Simulation summary

At the r2SCAN meta-GGA level, Nb substituting for V in VMo4 (R-3m) (1 in 7) shows a unit-cell parameter a of 4.421 Å, a cell parameter along the c axis of 13.53 Å, a ⟨d⟩ from the doped site to its 8 NNs of 2.738 Å and a change in cell volume per atom of 0.895 %.

According to r2SCAN meta-GGA, Ag2S3 (#43) has a unit-cell parameter a of 12.29 Å, a b of 16.59 Å, a cell parameter along the c axis of 4.636 Å, a calculated density of 4.385 g/cm³, a nearest-neighbor distance averaged over all atoms of 2.237 Å and a minimum interatomic distance of 2.085 Å.